First-principles data

Compound  Symmetry  System  Functional  Magnetic moment per atom [μB per atom]
PtCuF4  Immm, #71  +3% [100] uniaxial strain, lateral dimensions fixed  PBEsol  0.09